DFT results

At the DFT-PBE level, a sheet of HfSnS2Se2 (+1.5% biaxial strain in its plane) shows a mean nearest-neighbour (NN) spacing of 2.591 angstrom, a vertical height h between the lowest and highest atoms of 3.042 angstrom, a shortest center-to-vertex distance in the S coordination polyhedron of 2.496 angstrom and a longest S–neighbour distance in the first coordination sphere of 2.920 angstrom. At the DFT-PBE level, Li2VNbO6 (#146) (fixed Li2TaNbO6 cell) shows a mean nearest-neighbour (NN) spacing of 1.859 angstrom and an average V-site bond length (6 nearest neighbors) of 1.960 angstrom. At the DFT-PBEsol level, cubic BaFeO3 (under biaxial strain of +1% in the (001) plane, other dimensions fixed) shows a mean nearest-neighbour (NN) spacing of 2.117 angstrom, a shortest center-to-vertex distance in the Fe coordination polyhedron of 1.945 angstrom and a longest Fe–neighbour distance in the first coordination sphere of 1.965 angstrom. At the DFT-PBE level, TeSe2 (#96) (under biaxial strain of +2% in the (110) plane, other dimensions fixed) shows a mean nearest-neighbour (NN) spacing of 2.614 angstrom, a shortest center-to-vertex distance in the Te coordination polyhedron of 2.613 angstrom and a longest Te–neighbour distance in the first coordination sphere of 2.823 angstrom. At the DFT-PBEsol level, orthorhombic MgSiN2 (Pna21) (+2% biaxial strain in the (010) plane, other dimensions held) shows a mean nearest-neighbour (NN) spacing of 1.845 angstrom, a shortest center-to-vertex distance in the Mg coordination polyhedron of 2.100 angstrom and a longest Mg–neighbour distance in the first coordination sphere of 2.164 angstrom. At the DFT-PBE level, HfPtPd2Ge2 (#10) (+3.6% shear deformation between [100] and [010]) shows a mean nearest-neighbour (NN) spacing of 2.638 angstrom, a shortest center-to-vertex distance in the Pd coordination polyhedron of 2.518 angstrom and a longest Pd–neighbour distance in the first coordination sphere of 3.231 angstrom. At the DFT-PBEsol level, MnFeGa4O8 (F-43m) (-3.6% uniaxial strain along [110], other dimensions held) (remark: not the ground state) shows a mean nearest-neighbour (NN) spacing of 1.970 angstrom, a shortest center-to-vertex distance in the O coordination polyhedron of 1.957 angstrom and a longest O–neighbour distance in the first coordination sphere of 2.004 angstrom. At the DFT-PBEsol level, a sheet of Al2SeS (+1% biaxial strain in its plane) shows a mean nearest-neighbour (NN) spacing of 2.390 angstrom, a vertical height h between the lowest and highest atoms of 4.794 angstrom, a shortest center-to-vertex distance in the Se coordination polyhedron of 2.433 angstrom and a longest Se–neighbour distance in the first coordination sphere of 2.433 angstrom. At the DFT-PBE level, GaAlO3 (#161) (under biaxial strain of -3% in the (0001) plane, other dimensions fixed) shows a mean nearest-neighbour (NN) spacing of 1.860 angstrom, a shortest center-to-vertex distance in the O coordination polyhedron of 1.851 angstrom and a longest O–neighbour distance in the first coordination sphere of 2.077 angstrom. According to DFT-PBE, cubic perovskite calcium hafnium oxide (#221) (remark: doubtful) has a mean nearest-neighbour (NN) spacing of 2.220 angstrom, a lattice parameter a of 4.101 angstrom and an average Hf-site bond length (6 nearest neighbors) of 2.051 angstrom. According to DFT-PBEsol, a 2D slab of Sn3PbS2Se2 (isotropic in-plane strain of +1.5%) has a mean nearest-neighbour (NN) spacing of 2.652 angstrom, a vertical height h between the lowest and highest atoms of 2.792 angstrom, a shortest center-to-vertex distance in the Pb coordination polyhedron of 2.660 angstrom and a longest Pb–neighbour distance in the first coordination sphere of 3.112 angstrom. According to DFT-PBEsol, Ag5FCl4 (I4/mmm) (on the lattice of Ag5FBr4) has a mean nearest-neighbour (NN) spacing of 2.605 angstrom and an average Cl-site bond length (5 nearest neighbors) of 2.732 angstrom.